tetragonal ordered Hf0.5Ti0.5O2 [I4_1md, No. 109]
functional: DFT (r2SCAN)
crystal density: 7.000 g/cm3
mean distance to the closest neighbouring atom: 1.970 Å
length of lattice vector a: 6.678 Å
c-axis length: 6.177 Å
average distance from the Ti site to its 6 nearest neighbors: 1.979 Å
experiment: Hf0.5Ti0.5O2 (Pbcn): density 7.21 g/cm³

monoclinic PtNiTe4 [C2/m, No. 12]
functional: r2SCAN+D3(BJ)
crystal density: 8.919 g/cm3
mean distance to the closest neighbouring atom: 2.603 Å
length of lattice vector a: 12.52 Å
lattice constant b: 3.953 Å
c-axis length: 6.832 Å
conventional unit cell angle β: 122.6 degrees